{"compound": "magnesium titanium oxide (MgTi4O8)", "space_group": "R-3m", "method": "GGA-PBEsol", "density of states within about 0.4 eV of the Fermi level [states/eV per atom]": 0.332}
{"compound": "Pd-Ag-Cu-Sn compound Pd2Ag7Cu3Sn4", "space_group": "Pm", "system": "under uniaxial strain of -1.2% in the [001] direction", "method": "GGA-PBEsol", "density of states within about 0.4 eV of the Fermi level [states/eV per atom]": 0.312, "uniaxial stress, positive in tension [GPa]": -1.022}
{"compound": "WSiC2", "space_group": "Pm", "method": "r²SCAN", "density of states within about 0.4 eV of the Fermi level [states/eV per atom]": 0.321}
{"compound": "iron oxide (Fe3O4)", "space_group": "F-43m", "measured": "Fe3O4 (Fd-3m): ordered moment = 3.82 μB (single crystal, for Fe, 298 K, A (tetrahedral) site, 1.2% Ti, room temperature uncertain)", "method": "revPBE", "density of states within about 0.4 eV of the Fermi level [states/eV per atom]": 0.603, "spin polarisation near the Fermi level [%]": -54.58, "largest spin moment on one atom [μB]": 3.985}
{"compound": "SbB2P3", "space_group": "Cmcm", "method": "GGA-PBEsol", "density of states within about 0.4 eV of the Fermi level [states/eV per atom]": 0.299}
{"compound": "tantalum tungsten molybdenum nitride (TaW3Mo2N6)", "space_group": "P3m1", "system": "+0.8% isotropic strain within the (0001) plane", "method": "SCAN", "density of states within about 0.4 eV of the Fermi level [states/eV per atom]": 0.492}
{"compound": "NbSnS2Se2", "space_group": "P3m1", "method": "rev-vdW-DF2", "remark": "doubtful", "density of states within about 0.4 eV of the Fermi level [states/eV per atom]": 0.525}
{"compound": "Li4Fe4As3Bi", "space_group": "P4mm", "method": "GGA-PBEsol", "density of states within about 0.4 eV of the Fermi level [states/eV per atom]": 0.671, "spin polarisation near the Fermi level [%]": -28.32, "largest spin moment on one atom [μB]": 0.396}
{"compound": "Mo2Re2S5Se3", "space_group": "Pm", "system": "+4.5% shear strain between [010] and [001]", "method": "PBE+D3(BJ)", "remark": "doubtful: the cells may differ in a second way, such as a distortion that only some of them made, so their differences needn't come from the stated change", "density of states within about 0.4 eV of the Fermi level [states/eV per atom]": 0.457, "energy relative to the unstrained cell [meV/atom]": 3.207}
{"compound": "Nb-V-W compound NbVW2", "space_group": "C2/m", "method": "GGA-PBEsol", "remark": "doubtful", "density of states within about 0.4 eV of the Fermi level [states/eV per atom]": 0.754}
{"compound": "bismuth telluride (Bi2Te)", "space_group": "P-3m1", "system": "+1.5% isotropic strain within the (0001) plane", "method": "PBE+D3", "remark": "doubtful", "density of states within about 0.4 eV of the Fermi level [states/eV per atom]": 0.577}
{"compound": "Al4HfZrC5", "space_group": "R3m", "system": "+1% biaxial strain in the (0001) plane", "method": "r²SCAN", "density of states within about 0.4 eV of the Fermi level [states/eV per atom]": 0.144, "energy relative to the unstrained cell [meV/atom]": 3.523, "mean in-plane stress, positive in tension [GPa]": 4.741}
{"compound": "ordered W0.5Mo0.5Te2", "space_group": "P2_1/m", "method": "LDA", "density of states within about 0.4 eV of the Fermi level [states/eV per atom]": 0.325}
{"compound": "Sn3Si3C4Ge2", "space_group": "P3m1", "system": "+1% uniaxial strain along [1-100]", "method": "vdW-DF-cx", "density of states within about 0.4 eV of the Fermi level [states/eV per atom]": 0.148}
{"compound": "Ni-Al-In compound Ni6Al7In2", "space_group": "R3", "method": "r²SCAN", "density of states within about 0.4 eV of the Fermi level [states/eV per atom]": 0.279}
{"compound": "gallium aluminum chloride (GaAl2Cl9)", "space_group": "P-3m1", "method": "revPBE+D3(BJ)", "remark": "doubtful", "density of states within about 0.4 eV of the Fermi level [states/eV per atom]": 0.098}